* CuHg<sub>2</sub>AlTe<sub>4</sub> (#31): DFT-r2SCAN lattice parameter a 8.826 Å, lattice constant b 7.715 Å, c 7.329 Å, ρ 6.669 g/cm3, mean distance to the closest neighbouring atom 2.657 Å, average distance d<sub>avg</sub> from Te to the 4 nearest atoms 2.731 Å
* Co<sub>10</sub>Ni<sub>3</sub>Pt<sub>3</sub> (#44): N12 DOS near E<sub>F</sub> (about ±0.4 eV) 1.190 states/eV per atom, spin polarization near E<sub>F</sub> -64.21 %, maximum local spin moment 1.669 μB
* Co<sub>2</sub>CuSn<sub>4</sub> (#12): DFT-r2SCAN lattice parameter a 7.123 Å, lattice constant b 4.108 Å, c 9.113 Å, ρ 8.463 g/cm3, mean distance to the closest neighbouring atom 2.571 Å, average distance d<sub>avg</sub> from Cu to the 8 nearest atoms 2.687 Å
* Cr2TeO6 (P42/mnm), (001) surface, 9.1 Å film: HSE03 ionization energy 8.0 eV
* IrF<sub>3</sub> (#167), (10-10) facet, 5.7 Å thick film: DFT-HSE06 (remark: doubtful: it includes the strain energy of another functional's geometry) surface energy per unit area 1.5 J m-2
* Zr<sub>5</sub>Ru<sub>4</sub>Ni (#123), (110) facet, 4.5 Å thick film: DFT-r2SCAN surface energy per unit area 1.9 J m-2
* Zr<sub>8</sub>NO<sub>2</sub> (#164), (10-10) facet, 17.5 Å thick film: DFT-r2SCAN DOS near E<sub>F</sub> (about ±0.2 eV) 0.756 states/eV per atom
* CaMg<sub>5</sub>As<sub>4</sub> (#164): HISS computed minimum direct band gap 2.373 eV, directional harmonic mean hole mass ⟨1/m<sub>h</sub>*⟩⁻¹ 0.263 m0
* HfTiN<sub>2</sub> (#194): DFT-PBEsol DOS near E<sub>F</sub> (about ±0.2 eV) 0.097 states/eV per atom, G<sub>H</sub> 187.2 GPa, E<sub>Hill</sub> 457.3 GPa, C<sub>11</sub> 523.6 GPa, C<sub>12</sub> 140.2 GPa, C<sub>13</sub> 145.7 GPa
* VIr<sub>7</sub> (#225), neutral vanadium vacancy defect, 32 atoms/cell: r2SCAN+D3(BJ) DOS near E<sub>F</sub> (about ±0.4 eV) 0.800 states/eV per atom
* SnGe<sub>3</sub> (#148), (11-20) facet, 10.3 Å thick film: DFT-r2SCAN mean distance to the closest neighbouring atom 2.543 Å, film thickness (nucleus to nucleus) 9.607 Å, closest atom–atom distance 2.465 Å
* Ag<sub>4</sub>SiGeS<sub>6</sub> (#8): SCAN (remark: doubtful: it includes the strain energy of another functional's geometry) formation energy per atom -0.4 eV atom⁻¹